PBEsol + Boltzmann transport with a constant mean free path gives LaCu2Ge2 in I4/mmm (r2SCAN structure) (remark: the same calculation in r2SCAN missed its lab check) an ordinary R$_H$ at 295 K (H ∥ a, low-field limit, negative if electron-like) of 4.46 ×10⁻¹⁰ m³/C, an ordinary Hall coefficient R$_0$ in the low-field limit (T = 295 K, H ∥ c, negative for electrons) of 1.40 ×10⁻¹⁰ m³/C and an ordinary Hall effect (OHE) coefficient averaged over orientations at 295 K (weak field, negative for electrons) of 3.44 ×10⁻¹⁰ m³/C.
transition-state theory on HSE06-D3(BJ)//r²SCAN+rVV10 gives methoxo(methyl)bis(methylcyclopentadienyl)hafnium adsorbed on a full inhibitor layer of butylphosphonic acid (bound by BuPO3H2 + OH* → PC4H10O3* + H2O; 3.4 per nm²), less one molecule per cell, on amorphous SiO$_2$ with 4.1 OH per 100 Å² of surface (1.45 nm² surface unit cell, gas-phase pressure of 10 Pa) (remark: not checked against measurements; a better pose may have been missed; one patch of a glass that a learned potential made; the slab has a lower form; with estimated vibrations) a log10 of the equilibrium fractional coverage of the molecular (non-dissociated) precursor state at 250 °C, ignoring its reactions of -6.2.
ωB97X-D3(BJ) predicts that gaseous InH2(NHMe)⁻ (doublet, anion of: dihydrido(methylamido)indium) has a zero point energy (ZPE) of 1.716 eV.
HSE06 predicts that near-interface trivalent silicon (two Si back bonds, one O back bond), HfO$_2$ on Si(001) (0.6 Å into the Si from interface 2, the lower (001) face of Si against HfO2, total charge 0, reaction: Si• + H2 → Si-H + H) (remark: one path at one site in one model; the released atom ends up bonded, not free; this method missed its lab check) has an energy barrier from the initial state to the transition state of 0.73 eV, a backward barrier of 0.74 eV and an energy difference between final and initial states, E$_f$ − E$_i$ of -0.01 eV.
HSE06 predicts that oxygen-vacancy–nitrogen complex near the interface of an amorphous Al$_2$O$_3$ film on amorphous InGaZn$_4$O$_7$ (in the amorphous InGaZn$_4$O$_7$, 1.0 Å away from interface 1) (remark: one site in one model; this method missed its lab check) has an isotropic N-14 hyperfine coupling constant of the atom with the largest spin density, charge state +2 of 35.1 MHz.
ωB97M-V/SMD//B3LYP-D4 with 12 explicit outer waters and a learned potential's vibrations predicts that the aqueous conversion of [Bi(NO3)(H2O)7]²⁺ (dodecahedral, singlet, ligand bound by 1 O) to [Bi(NO3)(H2O)6]²⁺ (dodecahedral, singlet, ligand bound by 2 O) (balanced by liquid water; ligand, in any protonation state: nitrate) (remark: not checked against measurements; unsure by about 10 kJ/mol; a species often fell apart among outer waters) has a standard ΔG at 25 °C of 1.0 kJ/mol.
HSE06-D3//r²SCAN+rVV10 predicts that Hf(NEt2)4 adsorbed on hydroxylated monoclinic HfO2(-111), with 2.3 terminal OH and 2.3 bridging OH per nm² (coverage 0.57 per nm², reacted: HfC16H41N4 (with H from the surface, on O)) (remark: not checked against measurements; other products may be lower) has a reactive adsorption energy E$_{ads}$ vs. gas-phase adsorbate (more negative = stronger binding) of -2.42 eV.
RPBE predicts that AlRu in No. 221 (under [111] uniaxial tensile stress) (remark: the same calculation in r2SCAN missed its lab check; in r2SCAN an instability sets in before the peak) has an ideal tensile strength σ$_{ideal}$ at the first Cauchy stress maximum of 21.0 GPa.